We ran r2SCAN on r2SCAN+rVV10 geometries on an I atom (bonded to 3 Cu of the surface; one of 2 alike) of reacted BI3 (split into BI (on Cu) and 2 × I (on Cu)) on bare (111)-oriented copper surface (θ = 1.14 nm⁻²) (remark: other products may be lower) and found that its ground-state Bader charge of I is -0.30 e, its Bader charge on I in the core-hole state, including the charge of the hole is 0.06 e and its adsorbate's uptake of Bader electrons in response to core ionisation (overstates the charge transfer) is 0.72.